DFT results

When a Cl_{Se} center (next to 3 Cd and 1 Ga) in AgCd2GaS2Se2 (Cm, #8) (substitution level 1/8) is calculated with HSE06 hybrid DFT, the calculated widest band gap in the vicinity of the Fermi level is 0.738 eV and the calculated energy separation between the highest filled and lowest empty states is 0.000 eV.